Simulation summary

Compound, Space group, Case, Theory, Result
B3ScAl2N6, P31m, -, GGA-PBEsol, CBM effective mass 0.82 m₀
C1 Ge2 Sn3, P3m1, "under biaxial strain of -3.6% in the (0001) plane, other dimensions fixed", optB88-vdW, calculated energy band gap 0.00 eV
Cd1 O6 Sn1 Ti2, R3, under +5.4% shear between [0001] and [11-20], HSE, calculated energy band gap 2.31 eV
ordered K₃Ta₀.₅Nb₀.₅Se₄, R3, -, GGA-PBE, cell volume per atom 34.0 Å³ per atom